Calculated properties

* Ag1 As1 Cu1 O2 P1 Th2 (Pmm2), superlattice, 1/1 stacking: hybrid DFT (HSE06) (remark: doubtful: it includes the strain energy of another functional's geometry) E_f -2.05 eV/atom
* As1 Sb1 Se2 U2 (P21/m), superlattice, 2/2 stacking: SevenNet-0 (machine-learned potential) bulk modulus B_0 72 GPa
* Pb1 S6 Sn1 Th2 (P-1), superlattice, 2/2 stacking: DFT-PBEsol mean atomic volume 24.4 Å^3/atom
* Ag1 As2 Cu1 O2 Th2 (P-4m2): DFT (r2SCAN) cell parameter a 3.996 angstrom, lattice parameter c 8.775 angstrom, ρ_calc 9.687 g/cm^3, average nearest-neighbor distance 2.514 angstrom, mean nearest-neighbour (NN) distance of arsenic for a coordination number of 4 2.618 angstrom